## hexagonal HgO, +3% (11-20) biaxial strain
rVV10 results
theoretical smallest direct gap: 1.099 eV

## CoPt4Ni (P4/mmm, no. 123), under uniaxial strain of +2.25% in the [100] direction
HSE06 results
net magnetic moment: 0.7 μB/atom